Q: What does HSE06 give for the Ta_Hf–C_O pair in monoclinic HfO₂ (space group No. 14) (charge -2, spin 1/2, on the O site with 4 Hf at a mean 2.20 Å, about C1 symmetry, nucleus: Hf with 7 O at 2.05 to 2.27 Å, 3.4 Å from the atom with the most spin) (remark: hardly checked against measurements for such a metal; the isotropic part lacks core polarization)?
A: The principal component of A(¹⁷⁷Hf) with the smallest absolute value is 7.94 MHz, the ¹⁷⁷Hf HFC principal value Aii (second largest in magnitude) is 8.70 MHz and the principal component of A(¹⁷⁷Hf) with the largest absolute value is 8.86 MHz.

Task: estimate the HSE06 result for Hf on Al's site next to interstitial H in α-Al2O3 (space group R-3c) (charge -1, spin 1/2, about C1 symmetry, nucleus: Hf with 1 H at 1.76 Å and 6 O at 2.07 to 2.21 Å, part of the defect and with the most spin) (remark: hardly checked against measurements for such a metal; the orbital term is left out, and may be large; the isotropic part lacks core polarization).
Answer: principal component of A(¹⁷⁷Hf) with the smallest absolute value -55.4 MHz, ¹⁷⁷Hf HFC principal value Aii (second largest in magnitude) -97.3 MHz and principal component of A(¹⁷⁷Hf) with the largest absolute value -118 MHz

Task: estimate the HSE06 result for the Hf_Al–B_Al pair in wurtzite AlN (charge 0, spin 1/2, about C1 symmetry, nucleus: Hf with 5 N at 2.06 to 2.82 Å, part of the defect and with the most spin) (remark: hardly checked against measurements for such a metal; the orbital term is left out, and may be large; the isotropic part lacks core polarization).
Answer: principal component of A(¹⁷⁷Hf) with the smallest absolute value 45.3 MHz, ¹⁷⁷Hf HFC principal value Aii (second largest in magnitude) 47.0 MHz and principal component of A(¹⁷⁷Hf) with the largest absolute value 80.1 MHz